First-principles data

When Zn on Hf's site near the interface of amorphous HfO2 on amorphous InGa3Zn2O8 (1.3 Å into the amorphous HfO2 from interface 2, at a site bonded to 6 O) is calculated with HISS (remark: one site in one model; shallow levels aren't counted), the stable defect charge at E$_{F}$ − E$_{V}$ = 0, with E$_{V}$ that of a-InGa$_{3}$Zn$_{2}$O$_{8}$ is 2 e and the stable charge q with the Fermi energy at the amorphous InGa$_{3}$Zn$_{2}$O$_{8}$ conduction-band edge is -2 e.
We ran HSE06 on an O vacancy with added N near the interface of amorphous Al2O3 on amorphous InGa3Zn2O8 (1.1 Å into the amorphous InGa3Zn2O8 from interface 1) (remark: one site in one model; shallow levels aren't counted; the passivant doesn't stay bonded at the defect; includes a wider rearrangement of the stack; a more oxidized form may be more stable; its depth differs with its charge) and found that its stable defect charge at E$_{F}$ − E$_{V}$ = 0, with E$_{V}$ that of a-InGa$_{3}$Zn$_{2}$O$_{8}$ is 5 e.